Relaxed structures from a DFT study of the reaction Zn-O + NH3 → Zn-NH2 + H-O of one molecule with one Zn-O bond in amorphous InGaZnO4

They can include metastable forms, forms that only their symmetry keeps from distorting, and reference structures, such as a clean host or a free molecule. Many lattices were held, and may come from another functional. Learned potentials proposed many of the starting structures, and made any amorphous part.

A cell of the film with the gas or its products, at a minimum along the reaction's path (15 Ga, 3 H, 15 In, 1 N, 60 O and 15 Zn atoms), relaxed in r2SCAN+rVV10:
109
Lattice="10.7623 0.0658 0.0979 0.0632 10.8061 0.1781 0.0955 0.1814 10.9394" pbc="T T T"
In 9.672 1.978 0.165
H 4.763 2.775 0.178
In 1.637 4.516 0.19
O 7.663 8.328 0.341
Ga 6.213 9.381 0.37
O 2.767 10.668 0.414
O 8.444 0.259 0.618
In 6.612 4.801 0.594
O 7.299 2.806 0.74
O 2.238 2.575 0.809
O 0.059 8.787 0.973
O 0.362 6.102 1.088
In 3.759 6.883 1.075
Ga 4.103 0.611 1.2
O 10.31 3.547 1.434
Ga 9.496 5.223 1.404
O 0.05 0.808 1.786
O 3.026 5.009 1.777
O 5.821 6.422 1.832
O 5.534 10.277 1.763
In 1.519 10.028 1.966
Zn 7.448 7.538 2.069
O 2.603 8.188 2.286
Zn 3.349 3.073 2.432
Ga 6.96 2.701 2.554
O 7.818 4.374 2.554
O 9.005 6.564 2.718
O 3.454 1.106 2.818
Zn 10.755 7.572 2.764
In 9.102 10.681 2.792
In 0.152 2.511 3.132
O 5.286 3.376 3.14
O 7.58 9.108 3.276
O 7.374 1.136 3.424
Zn 5.399 5.457 3.431
Zn 2.076 5.266 3.504
Zn 6.138 10.392 3.585
O 1.921 3.333 3.901
O 10.065 9.106 4.036
Ga 8.476 5.314 4.064
O 3.771 5.993 4.208
O 0.992 6.69 4.213
Zn 2.78 7.942 4.191
O 1.729 10.055 4.189
O 9.921 4.207 4.342
Ga 3.225 0.169 4.381
O 9.984 1.054 4.393
O 4.71 9.835 4.644
O 6.776 5.167 4.901
Ga 8.288 8.618 4.931
Zn 5.631 3.47 5.122
Ga 0.116 10.237 5.236
Zn 8.178 1.219 5.355
O 8.918 6.855 5.404
Zn 2.452 2.875 5.748
O 6.612 8.162 5.83
O 3.267 1.144 5.871
Ga 10.762 6.778 5.862
O 3.43 7.971 5.985
O 6.637 2.218 6.131
Zn 3.878 5.852 6.068
O 8.697 10.058 6.075
Zn 10.173 3.833 6.167
Ga 4.99 9.016 6.337
O 4.153 3.697 6.392
O 9.074 2.361 6.72
In 7.13 6.309 6.666
O 0.612 8.137 6.716
O 0.983 2.969 7.01
O 0.565 10.673 6.978
In 4.833 1.486 7.201
O 10.592 5.486 7.158
O 5.918 10.469 7.174
O 2.568 5.65 7.549
O 5.233 6.062 7.521
Ga 7.621 3.005 7.771
O 7.978 4.827 7.857
In 2.502 7.673 7.886
In 7.698 9.652 7.896
In 10.397 1.444 8.036
Ga 1.288 4.433 8.133
O 4.352 8.69 8.242
Ga 10.874 9.271 8.275
O 7.565 7.598 8.434
In 4.469 4.373 8.529
O 5.919 2.815 8.593
O 3.568 0.96 8.859
In 9.349 5.955 9.018
O 9.427 10.257 8.953
In 5.629 7.324 9.243
H 5.769 10.616 9.151
O 8.596 2.229 9.274
O 2.684 3.621 9.285
O 1.667 9.074 9.265
O 10.312 7.749 9.474
O 0.198 4.634 9.611
Zn 3.436 9.901 9.627
O 6.567 10.583 9.721
O 0.579 1.473 9.756
H 4.596 1.757 10.033
Ga 2.359 1.831 10.084
Zn 6.948 1.678 10.296
O 5.172 5.506 10.263
O 2.487 6.741 10.341
Ga 0.892 7.677 10.687
O 4.832 8.536 10.802
Zn 9.325 9.589 10.838
N 5.031 1.968 10.947
O 8.495 5.71 10.905

A cell of the film after the reaction (15 Ga, 3 H, 15 In, 1 N, 60 O and 15 Zn atoms), relaxed in r2SCAN+rVV10:
109
Lattice="10.7623 0.0658 0.0979 0.0632 10.8061 0.1781 0.0955 0.1814 10.9394" pbc="T T T"
In 9.73 2.001 0.17
H 4.861 2.712 0.16
In 1.635 4.522 0.187
O 7.681 8.344 0.358
Ga 6.195 9.342 0.366
O 2.769 10.66 0.406
O 8.452 0.302 0.619
In 6.6 4.818 0.588
O 2.266 2.579 0.782
O 7.262 2.836 0.753
O 0.354 6.112 1.081
In 3.744 6.883 1.077
O 10.817 8.869 1.059
Ga 4.113 0.583 1.193
Ga 9.489 5.229 1.418
O 10.33 3.563 1.455
O 0.05 0.826 1.797
O 3.019 5.009 1.776
O 5.823 6.435 1.829
O 5.516 10.219 1.771
In 1.515 10.043 1.959
Zn 7.458 7.546 2.08
O 2.577 8.186 2.282
Zn 3.352 3.07 2.417
Ga 6.958 2.724 2.566
O 7.841 4.382 2.563
O 9.013 6.575 2.731
O 3.469 1.107 2.805
Zn 10.769 7.579 2.757
In 9.1 10.694 2.799
O 5.284 3.396 3.144
In 0.134 2.524 3.166
O 7.586 9.121 3.281
O 7.368 1.145 3.418
Zn 5.401 5.471 3.429
Zn 2.077 5.261 3.508
Zn 6.138 10.4 3.582
O 1.923 3.328 3.895
O 10.07 9.111 4.034
Ga 8.478 5.326 4.076
O 3.768 6.006 4.198
O 0.991 6.685 4.213
Zn 2.77 7.95 4.185
O 1.725 10.069 4.181
Ga 3.224 0.178 4.371
O 9.97 1.054 4.404
O 9.917 4.215 4.376
O 4.706 9.84 4.635
O 6.772 5.178 4.901
Ga 8.293 8.62 4.933
Zn 5.624 3.485 5.126
Ga 0.114 10.235 5.241
Zn 8.16 1.21 5.366
O 8.917 6.858 5.411
Zn 2.439 2.875 5.749
O 6.614 8.165 5.831
O 3.263 1.147 5.865
Ga 10.763 6.772 5.861
O 3.427 7.977 5.974
O 6.629 2.224 6.122
Zn 3.868 5.854 6.058
O 8.7 10.054 6.083
Zn 10.126 3.839 6.209
Ga 4.988 9.02 6.324
O 4.139 3.704 6.384
O 9.054 2.342 6.745
In 7.13 6.309 6.67
O 0.603 8.148 6.697
O 0.966 2.97 7.007
O 0.566 10.674 6.981
In 4.838 1.486 7.186
O 10.59 5.494 7.17
O 5.922 10.47 7.16
O 2.557 5.659 7.54
O 5.226 6.059 7.507
Ga 7.613 2.997 7.803
O 7.988 4.819 7.851
In 2.488 7.683 7.867
In 7.688 9.637 7.897
In 10.399 1.439 8.044
Ga 1.286 4.435 8.128
O 4.339 8.696 8.229
Ga 10.863 9.267 8.27
O 7.551 7.588 8.444
In 4.47 4.369 8.518
O 5.909 2.811 8.588
O 3.578 0.954 8.846
In 9.348 5.946 9.028
O 9.42 10.256 8.954
In 5.601 7.317 9.224
H 5.764 10.626 9.167
O 8.611 2.242 9.305
O 2.683 3.625 9.266
O 1.658 9.074 9.258
O 10.315 7.74 9.457
O 0.191 4.605 9.614
Zn 3.425 9.9 9.615
O 6.572 10.542 9.717
O 0.603 1.459 9.754
H 4.646 1.707 10.014
Ga 2.384 1.838 10.064
O 5.16 5.506 10.252
O 2.478 6.74 10.339
Zn 7.023 1.609 10.37
Ga 0.886 7.685 10.68
O 4.815 8.516 10.791
Zn 9.324 9.62 10.845
N 5.082 1.898 10.931
O 8.495 5.713 10.913

A cell of the film with the gas or its products, at a minimum along the reaction's path (15 Ga, 3 H, 15 In, 1 N, 60 O and 15 Zn atoms), relaxed in r2SCAN+rVV10:
109
Lattice="11.1948 -0.2622 -0.1347 -0.2633 10.8024 -0.077 -0.1299 -0.0784 10.6733" pbc="T T T"
O 5.137 0.708 0.071
O -0.09 10.08 0.117
O 10.259 1.913 0.168
O 7.893 10.282 0.186
O 7.221 2.856 0.333
O 3.934 3.166 0.317
O 9.504 7.677 0.313
Ga 0.149 7.514 0.595
Zn 8.448 1.352 0.718
Zn 6.405 9.116 0.727
Ga 9.47 9.466 0.731
Ga 3.215 8.293 0.755
Zn 2.748 4.749 0.94
Ga 5.602 6.193 0.92
Zn 8.329 6.307 0.852
O 3.789 6.488 0.854
Zn 0.485 1.07 1.005
In 10.585 3.974 1.025
In 3.529 1.15 1.373
O 1.596 8.181 1.579
O 4.705 9.017 1.559
O 6.829 7.389 1.764
O 5.692 4.674 1.87
O -0.056 6.181 1.903
O 8.657 4.78 1.955
Ga 7.259 3.54 2.123
O 9.591 9.995 2.5
O 8.484 1.928 2.59
O 3.025 10.515 2.779
O 0.941 1.211 2.876
O 11.009 3.3 2.937
O 2.512 4.77 2.864
Zn 10.246 1.312 3.24
O 3.389 2.363 3.207
In 1.577 6.759 3.255
Ga 1.577 3.1 3.444
Ga 4.397 9.208 3.387
O 6.177 2.787 3.471
Zn 1.239 10.236 3.498
In 4.607 4.199 3.6
Zn 9.867 5.395 3.566
Ga 7.001 7.151 3.606
O 8.826 7.21 3.838
Ga 9.784 8.796 3.878
O 3.319 7.765 3.984
O 0.404 8.613 4.116
O 6.195 5.72 4.445
O 5.879 8.354 4.416
O 5.304 -0.107 4.452
Ga 3.885 1.028 4.472
In 7.795 2.189 4.628
O 0.401 5.88 4.802
O 8.857 4.231 4.861
O 9.905 1.599 5.183
O 2.36 0.085 5.33
O 1.3 3.091 5.311
O 3.724 4.842 5.392
Zn 10.508 3.418 5.503
O 9.487 9.655 5.475
In 4.355 6.939 5.669
Zn 0.498 7.673 5.902
O 7.654 0.615 6.026
O 4.098 2.013 6.017
In 6.076 9.803 6.019
In 7.436 5.191 6.062
O 6.702 3.186 6.266
In 1.732 4.923 6.294
O 2.263 6.899 6.573
Ga 2.59 9.728 6.613
Ga 9.593 0.51 6.71
O 10.035 7.025 6.702
In 2.099 1.767 6.768
O 4.237 8.919 6.801
Ga 9.047 8.517 6.868
In 4.729 3.765 6.99
O 7.223 8.28 7.038
O 5.47 5.87 7.172
O 1.056 9.049 7.411
Ga 7.029 1.8 7.525
O -0.096 4.371 7.461
O 0.305 1.296 7.888
O 8.836 1.902 7.947
O 2.728 3.534 7.891
O 8.048 5.553 7.98
O 3.014 0.25 8.07
O 6.287 0.177 8.125
O 9.221 9.947 8.066
In 10.126 5.736 8.329
H 4.157 6.089 8.331
Zn 6.528 6.971 8.477
Zn 1.989 7.49 8.501
O 5.925 3.009 8.676
H 2.897 5.127 8.782
In 10.546 2.645 8.881
N 3.321 6.048 8.931
Zn 7.443 9.821 8.86
In 4.387 10.064 9.017
In 0.847 10.407 9.037
Zn 7.516 4.227 9.438
O 0.4 6.999 9.54
O 5.91 8.603 9.518
Zn 2.331 2.814 9.655
O 9.497 4.337 9.835
O 2.739 8.953 9.78
H 3.605 6.119 9.911
O 6.641 5.855 10.195
Ga 5.4 2.402 10.343
O 1.933 1.096 10.52
O 1.075 3.986 10.612

A cell of the film after the reaction (15 Ga, 3 H, 15 In, 1 N, 60 O and 15 Zn atoms), relaxed in r2SCAN+rVV10:
109
Lattice="11.1948 -0.2622 -0.1347 -0.2633 10.8024 -0.077 -0.1299 -0.0784 10.6733" pbc="T T T"
O 5.11 0.794 0.127
O 10.217 1.931 0.135
O -0.121 10.119 0.121
O 7.865 10.252 0.152
O 7.205 2.891 0.331
O 3.894 3.241 0.327
O 9.485 7.669 0.361
Ga 0.125 7.498 0.604
Zn 8.4 1.338 0.651
Ga 9.449 9.469 0.728
Zn 8.239 6.322 0.805
Ga 3.169 8.331 0.78
Zn 6.386 9.154 0.785
Zn 0.46 1.111 0.969
In 10.535 3.97 1.003
Zn 2.675 4.766 1.001
Ga 5.509 6.182 1.022
O 3.701 6.52 1.034
In 3.459 1.19 1.374
O 1.538 8.223 1.598
O 4.681 9.03 1.58
O 6.785 7.385 1.795
O 5.687 4.66 1.941
O 8.642 4.8 1.919
O -0.026 6.151 1.908
Ga 7.276 3.531 2.136
O 8.483 1.891 2.54
O 9.567 9.982 2.507
O 0.962 1.198 2.838
O 3.029 10.535 2.79
O 11.02 3.269 2.896
O 2.521 4.766 2.936
Zn 10.253 1.282 3.201
O 3.393 2.366 3.215
In 1.592 6.776 3.266
Ga 1.579 3.098 3.439
Ga 4.393 9.208 3.401
O 6.2 2.762 3.481
Zn 9.936 5.386 3.502
Zn 1.234 10.217 3.484
Ga 7.008 7.136 3.632
In 4.618 4.164 3.658
O 8.835 7.175 3.844
Ga 9.78 8.777 3.882
O 3.293 7.8 4.017
O 0.399 8.606 4.133
O 5.852 8.312 4.443
O 5.32 -0.114 4.458
Ga 3.875 0.999 4.459
O 6.266 5.691 4.513
In 7.797 2.053 4.584
O 8.965 4.081 4.687
O 0.42 5.882 4.81
O 9.925 1.515 5.158
O 2.354 0.074 5.334
O 1.326 3.101 5.31
Zn 10.556 3.32 5.488
O 3.802 4.889 5.463
O 9.477 9.612 5.483
In 4.362 6.977 5.684
In 7.684 5.054 5.903
Zn 0.473 7.658 5.926
O 7.66 0.578 6.044
O 4.097 2.025 5.981
In 6.05 9.796 6.049
O 6.739 3.155 6.245
In 1.741 4.929 6.325
O 2.272 6.896 6.596
Ga 2.565 9.699 6.615
Ga 9.611 0.462 6.721
O 9.966 6.982 6.666
In 2.113 1.771 6.769
O 4.215 8.899 6.806
Ga 8.985 8.489 6.874
In 4.778 3.732 6.985
O 7.172 8.357 7.113
O 5.544 5.915 7.262
O -0.124 4.369 7.443
O 1.036 9.024 7.421
Ga 7.048 1.78 7.534
H 6.518 6.002 7.53
O 0.302 1.305 7.866
O 8.853 1.887 7.918
O 2.759 3.57 7.868
O 7.99 5.434 7.867
O 2.982 0.251 8.047
O 6.259 0.189 8.143
O 9.241 9.914 8.082
In 10.07 5.741 8.321
H 3.339 5.374 8.516
Zn 1.993 7.479 8.539
O 5.91 3.009 8.676
Zn 7.373 9.661 8.798
In 10.527 2.659 8.861
N 3.449 6.239 9.045
Zn 5.267 6.965 8.965
In 0.793 10.408 9.027
In 4.319 10.205 9.082
Zn 7.454 4.288 9.418
O 0.345 7.022 9.531
Zn 2.317 2.915 9.637
O 5.743 8.696 9.598
O 9.442 4.368 9.818
O 2.68 9.038 9.829
H 3.264 5.982 10.008
O 6.493 5.86 10.223
Ga 5.367 2.485 10.376
O 1.91 1.157 10.476
O 1.033 4.018 10.621

A cell of the film with the gas or its products, at a minimum along the reaction's path (15 Ga, 3 H, 15 In, 1 N, 60 O and 15 Zn atoms), relaxed in r2SCAN+rVV10:
109
Lattice="10.9419 -0.1545 -0.3054 -0.1543 10.8275 0.1585 -0.3011 0.157 10.7519" pbc="T T T"
Zn 7.011 0.856 -0.141
In 5.404 5.434 0.164
O 1.704 9.167 0.468
O 0.355 3.531 0.62
Zn 5.461 8.648 0.743
Ga 2.897 0.043 0.827
O 1.662 6.068 0.949
O 8.852 7.237 0.957
In 10.354 1.116 1.076
O 4.29 7.039 1.151
O 2.989 2.036 1.3
Ga 8.292 9.022 1.264
O 6.295 1.768 1.382
O 9.824 9.934 1.359
Ga 4.718 2.787 1.548
O 9.162 3.048 1.619
O 4.286 10.111 1.633
O 1.45 0.14 2.043
O 4.86 4.598 2.186
In 0.578 8.973 2.445
O 6.776 8.984 2.351
In 3.06 5.977 2.545
In 0.115 4.116 2.632
Zn 7.762 2.521 2.732
Ga 9.009 6.615 2.745
In 5.871 0.091 2.774
O 7.243 6.385 3.206
In 2.319 1.739 3.296
O 0.188 2.102 3.291
O 2.109 7.74 3.279
O 9.91 8.116 3.33
H 3.249 10.266 3.33
O 4.554 1.856 3.401
O 2.128 4.268 3.448
O 10.09 5.34 3.431
O 7.648 0.74 3.546
Ga 5.878 5.133 3.677
O 6.918 3.672 4
Ga 6.504 7.996 3.95
O 4.886 6.776 4.072
N 2.849 10.572 4.221
Zn 3.501 8.423 4.33
O 5.265 9.403 4.485
H 3.719 0.065 4.701
H 2.022 10.033 4.724
In 10.695 1.819 5.051
In 5.61 2.503 5.088
O 4.623 4.408 5.241
Zn 10.032 8.823 5.15
O 9.652 10.68 5.279
Ga 8.119 0.503 5.369
O 2.031 1.968 5.386
Zn 10.285 5.602 5.364
O 7.635 8.167 5.432
O 8.726 2.323 5.482
In 2.453 4.04 5.59
O 1.107 9.524 5.677
O 6.229 0.615 5.858
Zn 4.28 6.486 5.931
O 0.303 4.078 6.003
O 8.433 5.337 6.138
Ga 5.024 9.808 6.342
O 10.52 7.262 6.352
O 3.711 8.346 6.387
O 2.451 5.983 6.459
Ga 8.278 3.617 6.677
Ga 7.535 6.837 6.671
In 1.789 0.312 6.768
O 3.897 0.166 7
In 1.638 7.939 7.008
O 6.526 3.114 7.082
Zn 5.226 4.486 7.348
O 5.788 6.34 7.251
O 8.264 0.348 7.478
O 0.279 1.56 7.47
O 3.557 3.56 7.594
Zn 6.579 1.257 7.734
Zn 0.241 3.507 7.846
O 5.984 9.099 7.767
O 9.312 3.292 8.191
Zn 2.639 5.238 8.316
Zn 10.17 7.252 8.343
O 8.143 7.325 8.367
Zn 9.668 1.264 8.495
O 1.661 9.665 8.465
Ga 5.158 7.661 8.659
In 7.852 9.443 8.752
O 1.13 6.845 8.992
Ga 3.783 10.592 8.977
Zn 4.036 2.514 9.145
O 9.887 9.084 9.082
O 5.375 1.036 9.154
O 1.378 4.106 9.245
O 3.893 6.359 9.209
O 4.078 8.96 9.707
O 2.819 0.901 9.798
O 9.652 5.649 9.787
Ga 0.445 10.154 9.815
Ga 7.934 6.53 10.134
O 0.169 1.064 10.207
O 8.516 1.576 10.203
O 6.197 7.367 10.222
In 8.733 3.665 10.279
O 7.062 4.895 10.342
Ga 0.483 5.342 10.372
Zn 1.516 2.56 10.471
In 2.476 7.665 10.451
O 4.305 3.713 10.562
O 6.972 9.902 10.619

A cell of the film with the gas or its products, at a minimum along the reaction's path (15 Ga, 3 H, 15 In, 1 N, 60 O and 15 Zn atoms), relaxed in r2SCAN+rVV10:
109
Lattice="10.9419 -0.1545 -0.3054 -0.1543 10.8275 0.1585 -0.3011 0.157 10.7519" pbc="T T T"
Zn 7.041 0.866 -0.105
In 5.404 5.431 0.159
O 1.719 9.156 0.454
O 0.36 3.529 0.625
Zn 5.475 8.639 0.734
Ga 2.901 0.035 0.803
O 1.677 6.068 0.938
O 8.848 7.226 0.947
In 10.369 1.101 1.083
O 4.296 7.043 1.139
Ga 8.296 9.012 1.248
O 2.983 2.011 1.304
O 6.3 1.793 1.392
O 9.828 9.921 1.361
Ga 4.703 2.79 1.559
O 9.18 3.032 1.634
O 4.334 10.143 1.559
O 1.445 0.121 2.013
O 4.863 4.605 2.183
O 6.787 8.985 2.342
In 0.589 8.954 2.432
In 3.066 5.988 2.549
In 0.135 4.091 2.65
Zn 7.761 2.541 2.739
Ga 9.016 6.599 2.729
In 5.874 0.093 2.77
O 7.251 6.384 3.204
In 2.324 1.646 3.318
O 0.205 2.073 3.307
O 2.079 7.708 3.304
O 9.92 8.097 3.323
H 3.372 10.402 3.3
O 4.555 1.874 3.394
O 2.133 4.278 3.445
O 10.089 5.324 3.425
O 7.639 0.759 3.55
Ga 5.875 5.143 3.674
Ga 6.515 7.994 3.94
O 6.922 3.689 4.014
O 4.885 6.792 4.053
N 2.903 10.506 4.207
Zn 3.462 8.533 4.293
O 5.325 9.4 4.499
H 3.746 0.106 4.664
H 1.67 9.823 4.968
In 10.702 1.781 5.061
In 5.604 2.515 5.084
O 4.615 4.42 5.232
Zn 9.853 8.776 5.151
O 9.617 10.654 5.287
Ga 8.102 0.519 5.369
O 2.043 1.959 5.403
Zn 10.304 5.606 5.351
O 7.694 8.149 5.411
O 8.739 2.323 5.486
In 2.448 4.043 5.571
O 1.051 9.599 5.726
O 6.223 0.637 5.871
Zn 4.248 6.53 5.889
O 0.304 4.072 5.996
O 8.458 5.341 6.139
O 10.531 7.28 6.341
Ga 5.011 9.821 6.331
O 3.675 8.375 6.38
O 2.443 5.987 6.453
Ga 8.287 3.622 6.672
Ga 7.535 6.826 6.66
In 1.859 0.378 6.857
In 1.633 7.937 7.025
O 3.932 0.175 7.053
O 6.529 3.142 7.074
O 5.775 6.362 7.208
Zn 5.211 4.507 7.312
O 8.268 0.352 7.489
O 0.276 1.565 7.473
O 3.558 3.558 7.582
Zn 6.604 1.295 7.736
Zn 0.231 3.519 7.842
O 5.98 9.104 7.752
O 9.307 3.289 8.197
Zn 2.632 5.232 8.306
Zn 10.166 7.244 8.343
O 8.138 7.315 8.352
O 1.582 9.635 8.432
Zn 9.673 1.266 8.505
Ga 5.157 7.656 8.636
In 7.844 9.439 8.746
O 1.126 6.829 8.986
Ga 3.905 10.621 9.026
Zn 4.031 2.535 9.147
O 9.858 9.049 9.138
O 5.424 1.091 9.18
O 1.377 4.096 9.244
O 3.897 6.351 9.192
O 4.078 8.95 9.684
O 2.833 0.886 9.76
O 9.655 5.643 9.783
Ga 0.424 10.129 9.818
Ga 7.935 6.521 10.123
O 0.183 1.05 10.201
O 8.541 1.572 10.217
O 6.199 7.363 10.2
In 8.744 3.663 10.295
O 7.065 4.887 10.348
Ga 0.487 5.336 10.375
In 2.482 7.655 10.436
Zn 1.517 2.559 10.482
O 4.272 3.721 10.574
O 6.967 9.906 10.613

A cell of the film after the reaction (15 Ga, 3 H, 15 In, 1 N, 60 O and 15 Zn atoms), relaxed in r2SCAN+rVV10:
109
Lattice="10.9419 -0.1545 -0.3054 -0.1543 10.8275 0.1585 -0.3011 0.157 10.7519" pbc="T T T"
Zn 7.23 0.814 -0.016
In 5.426 5.458 0.016
O 7.453 9.735 0.057
O 1.818 9.286 0.34
O 8.832 1.75 0.528
O 0.338 3.526 0.655
Zn 5.632 8.575 0.693
Ga 2.928 -0.022 0.873
O 8.714 7.076 0.865
O 1.718 6.053 0.956
In 10.639 0.886 1.149
O 4.38 7.028 1.103
O 3.005 2.015 1.235
O 10.05 9.726 1.31
O 6.215 1.75 1.38
Ga 4.72 2.808 1.373
Ga 8.448 8.843 1.527
O 8.96 4.276 1.783
O 4.224 9.987 1.849
O 4.874 4.543 2.108
O 1.605 0.109 2.296
Zn 7.896 2.614 2.411
O 6.74 8.923 2.374
In 3.175 6.005 2.531
Ga 8.891 6.133 2.52
In 0.157 4.289 2.622
In 5.942 0.081 2.78
In 0.453 8.797 2.828
O 2.215 7.778 3.15
O 9.361 8.044 3.128
In 2.351 1.959 3.213
O 0.076 2.23 3.237
O 7.837 0.763 3.302
O 7.211 6.235 3.289
O 2.197 4.26 3.384
O 10.486 5.727 3.449
O 4.487 1.629 3.499
Zn 3.512 9.059 3.624
Ga 5.859 4.994 3.661
O 6.929 3.501 3.856
Ga 6.453 7.873 3.906
O 4.836 6.705 3.993
O 5.276 9.342 4.516
H 1.972 10.506 4.454
H 3.575 0.368 4.571
In 5.654 2.419 5.039
O 0.646 9.064 5.018
N 2.818 10.412 5.016
Ga 8.212 0.537 5.106
O 4.656 4.31 5.135
Zn 9.479 8.51 5.06
O 2.05 2.101 5.267
H 0.214 9.909 5.294
O 9.715 10.588 5.282
In -0.162 2.006 5.359
Zn 10.261 5.603 5.362
O 7.564 8.084 5.431
In 2.48 4.16 5.543
O 8.813 2.276 5.56
O 6.435 0.55 5.755
Zn 4.19 6.839 5.775
O 0.319 4.113 6.012
O 8.433 5.238 6.173
O 2.447 6.106 6.343
Ga 5.014 9.827 6.332
O 10.439 7.248 6.384
In 2.212 0.531 6.744
Ga 7.501 6.742 6.677
Ga 8.273 3.534 6.781
In 1.547 8.026 6.84
O 3.776 8.387 6.894
O 6.483 3.08 7.027
Zn 5.205 4.546 7.137
O 5.715 6.389 7.105
O 4.243 0.394 7.187
O 0.499 1.62 7.404
O 3.521 3.652 7.519
Zn 6.651 1.202 7.668
O 8.342 0.363 7.789
Zn 0.227 3.579 7.849
O 6.037 9.243 7.81
O 1.446 9.757 8.095
Zn 9.909 1.191 8.329
O 9.311 3.153 8.305
Zn 2.602 5.353 8.254
O 8.168 7.316 8.294
Zn 10.202 7.241 8.36
Ga 5.003 7.779 8.485
In 7.872 9.381 8.886
Zn 4.17 2.593 9.006
O 1.178 6.884 8.98
O 9.923 9.029 9.139
Ga 4.145 10.729 9.147
O 1.392 4.135 9.233
O 3.863 6.418 9.18
O 5.63 1.21 9.291
O 9.705 5.651 9.693
Ga 0.504 10.118 9.69
O 2.937 0.906 9.783
O 4.125 9.055 9.782
O 7.028 4.837 10.047
Ga 7.885 6.497 9.995
O 6.178 7.4 10.032
O 0.2 1.048 10.167
Zn 1.577 2.564 10.384
In 8.825 3.776 10.404
Ga 0.526 5.373 10.365
O 4.227 3.773 10.453
In 2.516 7.695 10.472
